We ran r2SCAN meta-GGA on tetragonal SrNi4Sn2 [I4/mcm] and found that its volume-specific absorption cross-section σ_abs/V of a small sphere in H₂O (400–700 nm) is 21 μm²/μm³ and its volume-specific absorption cross-section σ_abs/V of a small sphere in H₂O (700–1350 nm) is 8.0 μm²/μm³.